First-principles data

Y<sub>6</sub>AgIn<sub>5</sub> (Cmmm), uniaxial [001] strain of +0.8%
functional: DFT (r2SCAN)
cell length a: 5.288 Å
cell length b: 15.88 Å
lattice parameter c: 7.488 Å
density ρ: 6.421 g cm⁻³
nearest-neighbor distance averaged over all atoms: 3.205 Å
distance from yttrium to the closest atom in its first coordination shell: 3.180 Å

YCuSe<sub>2</sub> (C2/m)
functional: hybrid DFT (HSE06)
cell length a: 14.71 Å
cell length b: 4.083 Å
lattice parameter c: 7.111 Å
density ρ: 5.482 g cm⁻³
nearest-neighbor distance averaged over all atoms: 2.565 Å
β (conventional cell): 118.3 °
measured: YCuSe2 (trigonal, P-3): density 5.57 g/cm³ (X-ray)